DFT results

| Formula | Space group | Case | Method | Remark | Result |
|---|---|---|---|---|---|
| CH3CH(CH3)OH on O-precovered Ru(0001) (9.8 O/nm²) | - | supercell area of 1.02 nm² | optB88-vdW//rev-vdW-DF2 | the same calculation in rev-vdW-DF2 missed its lab check on clean surfaces | binding energy to the surface (negative if bound) -1.33 eV; change in adsorption energy relative to the clean surface (positive = weaker binding) -0.37 eV |
| a shorted capacitor of polar (Pca21) Hf0.5Zr0.5O2 (001) between Co-ended CoSi2(001) electrodes | - | 8 cation planes thick, ordered alloy, fluorite-type CoSi2 strained to fit the film, abrupt single-domain model, polarization counted from cubic fluorite | PBEsol with a finer k-mesh on r2SCAN+rVV10 geometries | the same calculation in HSE06 missed its lab check; the electrode is strained by up to 5.1% | conduction-band offset from the electrode Fermi level (P away from the interface) 1.24 eV; electron Schottky barrier height with polarization pointing toward the interface 2.69 eV; hole SBH at the interface on the head side of the polarization vector 1.37 eV |
| CoAl | Pm-3m | randomly placed Al vacancies, 2.8 per 100 lattice sites, or 6% of the Al sites, begun with parallel moments | PBEsol | - | typical Al–Al NN distance 2.79 Å; typical shortest Al–Co distance for each Al atom 2.42 Å; typical Co–Co NN distance 2.79 Å |
| In-Ga-O in the amorphous phase (In:Ga at. ratio 1:1) | - | O atom (of a hydroxyl; neighbours Ga at 2.01 Å (which has 5 O), In at 2.13 Å (5 O), In at 2.44 Å (6 O); H at 0.982 Å; 0.98 Å from the defect) at interstitial H (charge -1; as a hydroxyl; nearest metals Ga at 2.3 Å, Ga at 2.5 Å, In at 2.6 Å, Ga at 2.6 Å and In at 2.9 Å) | r²SCAN | not checked against measurements; a learned potential made the glass; metals trap two of the electrons, and in HSE06 such forms are almost never as stable as charge +1; includes a lasting rearrangement of the glass; without the cell's charged background, about 0.2 eV higher per unit of positive charge; with the core hole its sign may differ | O 1s binding energy shift without final-state effects, relative to the O average in the defect-free film 0.23 eV; initial-state oxygen 1s core-electron binding energy minus that of the same atom without the defect 0.46 eV |
| Ru2Al3 | I4/mmm | Co migration by the vacancy mechanism, on Ru's site, paired with a vacancy of Ru | optB86b-vdW on r2SCAN geometries | the same calculation in r2SCAN missed its lab check; an upper bound | diffusion activation energy at constant vacancy concentration 2.97 eV |
| β-Ga2O3 | C2/m | Li on Ga's site next to Zr on Ga's site, charge 0, spin 1/2, on the Ga site with 4 O at a mean 1.84 Å and the Ga site with 6 O at a mean 2.00 Å, about C1 symmetry, nucleus: Ga with 4 O at 1.83 to 1.86 Å, 3.28 Å from the atom with the most spin | DD-PBE0 on HSE06 geometries | - | local spin population from Voronoi analysis -0.002 electrons |
| In-Zn-O in the amorphous phase (In:Zn at. ratio 2:1) | - | Zn atom (bonded to 4 O; to 5 O without the defect; 3.48 Å from the defect) at an O vacancy holding two H (charge 0; as two H on metals; the missing O was bonded to 4 In; nearest metals In at 2.1 Å, In at 2.3 Å, In at 2.4 Å, In at 2.8 Å and Zn at 3.7 Å) | HSE06 on r2SCAN geometries | such values missed their lab check; a learned potential made the glass | C_Q(⁶⁷Zn) 30.3 MHz |
| a-Al2O3 between two TaN(001) contacts | - | O atom (bonded to 2 Al at 1.80 to 1.95 Å and 1 Ta at 2.12 Å; 1.9 Å into the amorphous Al2O3 from the electrode's outer plane) in a stack | r2SCAN ΔSCF | atoms' shifts narrowly missed their lab check; one small model of the interface; the stack has a lower, rebuilt form; the oxide's binding energies are probably too high | Fermi-level-referenced O 1s binding energy (calibrated with one measured line) 531.54 eV |
| β-Si3N4(0001) with surface densities of 6.0 nm⁻² for NH2 and 6.0 nm⁻² for NH | - | band of the Mo-N stretch of N bonded to two C and Mo (mixed with the skeletal bend at Mo bonded to four N; the higher in wavenumber of 2 such; one mode per cell) at the reacting site after the step N-H* + Mo(NtBu)2(NMe2)2 → N-Mo(NtBu)2(NMe2)* + HNMe2, 1.5 nm² surface cell | PBEsol | such values missed their lab check in r2SCAN+rVV10; the product may have lower forms | vibrational frequency in the harmonic approximation 569 1/cm |
| amorphous Al2O3 on amorphous InGaZnO4 | - | added S atom (bonded to 2 Al at 2.21 to 2.43 Å and 2 In at 2.46 to 2.47 Å; 0.3 Å into the amorphous Al2O3 from the interface) at an O vacancy with added S (charge 0; 0.3 Å into the amorphous Al2O3 from the interface) in a stack | HSE06 | one small model of the interface; includes a wider rearrangement of the stack | ground-state intrinsic atomic orbital charge q_IAO of S -0.33 e |
| MgZn3Se4 | P-43m | Fe_{i}, alloy with an ordered atomic arrangement | DD-RSH-CAM | a lower state may be missing; this method missed its lab check on levels | zero-phonon line for hole capture in charge state +1 2.46 eV; relaxation energy E_rel (hole capture, initial charge +1) 0.74 eV; emission peak energy for radiative hole capture in charge state +1 1.72 eV; spectral width of the emission at T = 300 K (h⁺ capture, initial q = +1) 0.48 eV |
| Ga-Zn-O in the amorphous phase (Ga:Zn at. ratio 5:1) | - | O atom (bonded to 2 Ga and 1 Zn; 2.02 Å from the defect) at interstitial H (charge -1; as a hydroxyl; nearest metals Ga at 2.4 Å, Ga at 2.5 Å, Ga at 2.5 Å, Ga at 2.7 Å and Ga at 2.9 Å) | LAK on r2SCAN geometries | such values missed their lab check; a learned potential made the glass; metals trap two of the electrons; includes a lasting rearrangement of the glass | electric quadrupole coupling constant C_Q of the O-17 nucleus 5.50 MHz |
| N vacancy near the interface of Al0.5Ga0.5N strained in-plane to the GaN(0001) lattice | - | depth 6.1 Å in GaN, interface 2 = N-polar (000-1) GaN meeting Al0.5Ga0.5N, 4 Ga nearest neighbours | HISS | one site in one model; the same calculation in HSE06 missed its lab check | effective correlation energy U_eff at charge state +2 -0.07 eV; effective correlation energy U_eff at charge state +1 2.75 eV; effective correlation energy U_eff at charge state 0 0.05 eV |
| 4H-SiC | - | Sc_{Si}-S_{C}, 4H polytype, charge +1, on the C site with 4 Si at 1.89 Å and the Si site with 4 C at 1.88 to 1.89 Å, atom: Sc with 4 C at 2.07 to 2.37 Å, 1 S at 2.46 Å and 3 Si at 2.68 Å, part of the defect | PBEsol ΔSCF on r2SCAN geometries | such values missed their lab check, which had only other elements | Sc 2p binding energy minus that of scandium substituting for silicon in charge state -1 0.59 eV |
| amorphous In-Ga oxide (In:Ga = 3:1) | - | O atom (bonded to 4 In; 2.86 Å from the defect) at interstitial H (charge +1; as a hydroxyl; nearest metals In at 2.5 Å, In at 2.7 Å, In at 2.9 Å, In at 3.2 Å and In at 3.3 Å) | r²SCAN | such values missed their lab check; a learned potential made the glass | electric quadrupole coupling constant C_Q of the O-17 nucleus -1.87 MHz; electric field gradient asymmetry parameter 0.11 |
| TiC | Fm-3m | nitrogen trapped by the titanium vacancy | RPBE on rescaled r2SCAN geometries | not checked against measurements; the lowest interstitial has a host atom off its site, which may take a high barrier to reach; in the undisturbed crystal it would dissolve less, bind to vacancies much more strongly and perhaps move faster; the lone vacancy reconstructs, with host C displaced off the lattice sites | log10 of the vacancy-to-host-atom ratio at which half of the nitrogen is trapped at 100 °C -37.2; log10 of the vacancy-to-host-atom ratio at which half of the nitrogen is trapped at 400 °C -20.2; log10 of the vacancy-to-host-atom ratio at which half of the nitrogen is trapped at 800 °C -12.4 |
| B solute at the bcc W Σ17(530)[001] STGB | - | interstitial occupancy, solute areal density of 1.14×10¹⁴ cm⁻² | r²SCAN | - | min. B-W interatomic distance, d_min 2.23 Å; B solute Bader net charge -1.13 e; expansion normal to the boundary relative to the clean boundary 0.03 Å |
| gas-phase reaction MoO2(acac)2 + Si(NH2)3 → MoO(acac)2 + Si(O)(NH2)3 | - | second reactant: a molecular model of a K centre, which is a threefold Si with an unpaired electron; surface modeled: silicon nitride; acac: acetylacetonate | r2SCAN-D4//ωB97X-D3(BJ) | not checked against measurements; the pair has a much lower bound form, so the molecule may stay on the site instead | enthalpy change from reactants to products at 298 K 81.3 kJ mol⁻¹ |
| hafnon (HfSiO4) | - | C_{Hf} | DD-RSH-CAM | - | zero-phonon line for hole capture in charge state -1 5.08 eV; relaxation energy E_rel (hole capture, initial charge -1) 2.70 eV; average phonon energy ⟨ħω⟩ for hole trapping at a defect of charge -1 104 meV; Huang–Rhys factor (lower bound) for hole capture in the -1 charge state 26.0; classical activation energy for non-radiative capture of a hole by the defect with charge -1 0.52 eV; emission peak energy for radiative hole capture in charge state -1 2.38 eV |
| Si3H8* dissociation to SiH3SiH2SiH2* + H* on the (111) face of Si-terminated NiSi2 carrying 1.7 PF3 per nm² | - | supercell area of 1.15 nm² | rev-vdW-DF2 | this method missed its lab check on clean surfaces' barriers; only an estimate, as no saddle converged | activation energy from the adsorbed reactant 0.73 eV; transition-state energy relative to the gas-phase reactant 0.12 eV |
| amorphous In-Ga-Zn oxide (In:Ga:Zn = 1:2:1) | - | O atom (bonded to 2 In and 1 Ga; 2.56 Å from the defect) at an O vacancy holding one H (charge -1; as H on metal; the missing O was bonded to 2 In and 1 Ga; nearest metals Zn at 1.6 Å, Ga at 1.7 Å, In at 2.3 Å, In at 2.5 Å and In at 3.7 Å) | HSE06 on r2SCAN geometries | such values missed their lab check; a learned potential made the glass; metals trap two of the electrons, and in HSE06 such forms are almost never as stable as charge +1 | electric quadrupole coupling constant C_Q of the O-17 nucleus 6.68 MHz |
| bare (110)-oriented RuO2 surface | - | ordered monolayer of the alcohol C4H10O (R-OH → RO* + H*, R = butyl, H* on a surface anion) | BEEF-vdW on rev-vdW-DF2 geometries | not checked against measurements; r2SCAN+rVV10's magnetism here may be an artefact; a small difference, which magnifies errors; at one density or more, protons moved, so the layer isn't quite the equation's product; at one density or more, without spin, though the layer may be magnetic | ΔE per added molecule (3.40 → 5.10 molecules/nm², ΔE < 0 favorable) -0.8 eV |
| GaN(0001) (0.75 ML NH2 and 0.25 ML NH3 filling the Ga top sites) + 1.0 HCl adsorbed per nm² | - | removal of one surface atom as NH3(g), 1.05 nm² supercell | r2SCAN+rVV10 | not checked against measurements; a rebuilt layer, which a real surface needn't reach; an upper bound; the polar slab has an unscreened field | ΔE_removal at the most favorable site found, with any ligands drawn from the surface 1.19 eV |
| O vacancy with added 2 F near the interface of SiO2 on Si(001) (model 3) | - | Si side of interface 1, d = 0.3 Å | HSE06 | one site in one model | total spin magnetisation in charge state +1 1 μB; largest atomic Hirshfeld spin population, on Si, charge state +1 0.48 μB |
| alpha-Al2O3 | R-3c | Mn on Al's site, net spin 3 μB at charge +1 and 4 μB at charge 0 | HSE06 | such values missed their lab check | spectral width of the emission at T = 0 K (h⁺ capture, initial q = 0) 0.73 eV |
| Ga-O bond-breaking step in the aqueous HF etching of In, Ga, Zn or Sn oxide (e.g. IGZO or ITO, modeled by the Ga(OH)2(H2O)-OSn(OH)3 cluster) | - | 3 extra explicit H2O, [etchant] = 1 M, incoming ligand coordinates to the metal first | LC-ωPBE-D3(BJ)/SMD//B3LYP-D4 | this method missed its lab check; includes the metal's uptake of water; the metal may hold too few waters; forms with a further bridge, which can be much lower, were left out | ΔG(separated reactants → reactant complex) at 25 °C -65.6 kJ mol⁻¹; free energy of TS1 with respect to the isolated reactants at 25 °C (Ga–F formation with 3 H transfers) -52.5 kJ mol⁻¹; ΔG(isolated reactants → transition state 2) for cleavage of the Ga–O bond at 25 °C -54.5 kJ mol⁻¹; free energy of the product complex with respect to the isolated reactants at 25 °C -63.1 kJ mol⁻¹ |
| Si0.5Ge0.5(100)-(2×1) with its dimer atoms each bearing one F | - | etch step (*Ge)GeF3 → *GeF + GeF2(g) (GeF2 leaving; once the site has reacted with 2 F2), 1.22 nm² supercell | RPBE//r2SCAN+rVV10 | not checked against measurements; one random arrangement of the alloy; other bonds change too | reaction energy with the products still adsorbed 0.29 eV |
| GaSb | F-43m | Ga recoil, PKA bonded to 4 Sb, 144-atom supercell, 0 K, recoil along [0.27 -0.77 1], 48° from the direction to a bonded neighbor, impact parameter 1.1 Å relative to the Ga atom 4.2 Å ahead | r2SCAN molecular dynamics | not checked against measurements; from the kinematics of one head-on collision with a free atom | lowest Xe ion impact energy that can deliver the threshold recoil for any residual damage 7.99 eV; electron beam energy threshold for any lasting displacement damage 193 keV |
| Mo | Im-3m | randomly distributed Mn_Mo substitutional defects, c = 3.0/100 per lattice site, FM starting guess, static ions, averaged over current directions | r2SCAN + Kubo-Greenwood on PBEsol geometries | functionals differ widely on it; this functional tends to overestimate metals' moments | ρ0↑ (↑ = spin parallel to the starting moments) 33 μΩ cm; spin-down residual resistivity (spin antiparallel to the initial moments) 9.3 μΩ cm |
| C-type Y2O3 | - | Si_{Y}-N_{O}, charge -2, C1 symmetry, local vibrational mode: the highest of 3, mainly a stretch of Si-N | r²SCAN | - | proportion of the vibrational mode's kinetic energy localised on the nitrogen of the defect 0.69; proportion of the vibrational mode's kinetic energy localised on the silicon of the defect 0.28; vibration angle of the defect's N atom from a ⟨100⟩ direction 14 degrees |
| diffusion of the F interstitial or interstitialcy along the Σ5 (310)[001] symmetric tilt grain boundary in rock-salt TiN | - | - | r²SCAN | not checked against measurements | energy of the defect at the boundary minus that of the same defect in bulk TiN -5.39 eV |
| Te-substituted AlAs (F-43m, As-site dopant fraction 6.25%, dopant concentration 1.4×10²¹ cm⁻³) | - | neutral dopants in a periodic supercell, undoped r2SCAN lattice parameters, without SOC | LAK on r2SCAN geometries | not checked against measurements | Fermi level position above the conduction band edge of the undoped host in the rigid-band approximation (RBA) at the same electron count 0.445 eV; rigid-band DOS at EF of the host at the same n-type carrier concentration 5.6e+21 per eV per cm³ |